Computed values

| Compound | System | Method | Shortest distance from the molecule's C to the surface's Ru [Å] | Height of the precursor's Co above the undisturbed layer's top heavy atom [Å] | Net Bader charge of the adsorbed molecule [e] |
|---|---|---|---|---|---|
| clean Ru(0001) | bis(cyclopentadienyl)cobalt adsorbed on a full inhibitor layer of bis(dimethylamino)dimethylsilane (bound by SiMe2(NMe2)2 → SiC6H17N2* + ½ H2; 1.9 per nm²), less one molecule per cell,, supercell area of 1.57 nm² | r2SCAN+rVV10 | 2.23 | -0.8 | -0.49 |